First-principles data

Formula  System  Method  Remark  Bader partial charge on the reacting Si atom in the transition-state structure [e]  Bader partial charge on the reacting O atom in the transition-state structure [e]  Bader partial charge on the reacting Hf atom in the transition-state structure [e]  Bader partial charge on the reacting Cl atom in the transition-state structure [e]
amorphous SiO₂ slab bearing 4.1 surface Si-CH₃ groups per nm²  reaction HfCl4 → HfCl3* + Cl* (opening one of the surface's Si-O bonds), 1.45 nm² cell  r2SCAN+rVV10  an unconfirmed saddle; one patch of a glass that a learned potential made; the slab may have a lower form  3.14  -1.54  2.48  -0.70